Simulation summary

A sheet of MnP2SnSe4S2 was studied in LDA, where its orientationally averaged effective hole mass (harmonic average) equals 0.681 m_0 and its highest spin moment of any atom equals 3.999 μB. Within LDA, zincblende CdTe (space group F-43m) is found to have a bulk elastic modulus of 47 GPa. When it is measured, the bulk modulus is 42.1 GPa. BaEuTi2O6 (space group P4/mmm) was studied in MACE-MPA-0 (machine-learned potential), where its elastic stiffness coefficient c44 equals 107.8 GPa. The (100) facet of SnGeO4 (space group Cmmm) (12.9 Å film) was studied in PBE0@PBE, where its conduction band minimum below the vacuum level equals 6.66 eV. Ti2N2O (space group Cmc2_1) was studied in PW91 (remark: doubtful: it includes the strain energy of another functional's geometry), where its formation energy from the elements equals -1.91 eV/atom. The (010) facet of HfTiSi2 (space group Pmc2_1) (10.2 Å film) was studied in vdW-DF-cx, where its average DOS within approximately ±0.2 eV of the Fermi level equals 0.679 states/eV per atom. The (100) facet of Mg3H2Cl4 (space group I4/mmm) (10.9 Å film) was studied in PET-OMat-S (machine-learned potential), where its surface formation energy equals 0.14 J/m2. Within HSE06@PBE, the (001) surface of KNa2SbS4 (space group I-42m) (3.9 Å film) is found to have a valence band maximum below the vacuum level of 7.00 eV. LaCuPt4 (space group Cmmm) was studied in r2SCAN, where its density ρ equals 15.09 g/cm^3, its mean nearest-neighbour distance equals 2.700 Å, its a-axis lattice constant equals 5.481 Å, its unit-cell edge length b equals 8.978 Å, its lattice constant c equals 4.397 Å and its mean interatomic distance between copper and its 6 nearest neighbouring atoms equals 2.634 Å. Within optB86b-vdW, a sulfur atom occupying a carbon lattice site (SC) in Hf2CO (space group R-3m) (25% S) is found to have an average DOS within approximately ±0.4 eV of the Fermi level of 0.328 states/eV per atom. Ni substituting for Fe in LaFeSi (space group P4/nmm) (1 in 8) was studied in PBEsol, where its average DOS within approximately ±0.4 eV of the Fermi level equals 0.810 states/eV per atom. Within PBE, O substituting for N in BN (space group Cmc21) (under +1.6% of biaxial strain in the (11-20) plane, 1 in 16) is found to have a net spin magnetisation per cell of 1 μB and a highest spin moment of any atom of 0.926 μB.